Calculated properties

## trigonal ordered GeS0.5SeTe0.5 in P3m1, in the Zr2SSe2Te lattice
r2SCAN+rVV10 results
mean distance to the nearest neighbour: 2.635 Å
mean distance from the Ge site to its 6 nearest neighbours: 2.658 Å

## trigonal ordered In0.5Ga0.25Al0.25As in P3m1, in the In2GaAlP4 lattice
r²SCAN results
mean distance to the nearest neighbour: 2.436 Å
mean distance from the As site to its 4 nearest neighbours: 2.466 Å